| Formula | Space group | System | Method | Remark | Result |
|---|---|---|---|---|---|
| magnesium thioaluminate | No. 166 | sheet, 1 ML | r2SCAN+D4 | - | hole eff. mass (directional harmonic avg.) 0.670 m₀ |
| BiSbSeTe2 | P2/m | sheet, 3 layers | r2SCAN+D3(BJ) | - | hole eff. mass (directional harmonic avg.) 1.214 m₀ |
| Al2Ga3In5Sb10 | No. 6 | - | r2SCAN+D3(BJ) | doubtful: the gap is so narrow that the bands may be inverted | hole eff. mass (directional harmonic avg.) 0.056 m₀ |
| Al2Ga4P3SbAs2 | No. 8 | - | GGA-PBE | - | hole eff. mass (directional harmonic avg.) 0.177 m₀; energy of mixing ΔE_mix (reference states: Ga4Al2P3As3 and Ga4Al2P3Sb3, both in space group Cm) 2.425 meV atom⁻¹ |